Simulation summary

As measured, LiTaO3 (R3c) has a static permittivity of 45 (single crystal). According to PBEsol, lithium metatantalate (LiTaO3) (P-1) has a static dielectric constant of 13.2.
According to r2SCAN, MgCd3S4 (P3m1) (+3% uniaxial strain along [0001], other dimensions held) has a static dielectric constant of 8.5.
According to r2SCAN, BaMgAsF (P4/nmm) has a static dielectric constant of 13.5.
At the PBEsol level, BiTeF (P63mc) (-1% biaxial strain in the (0001) plane) shows a static dielectric constant of 29.3.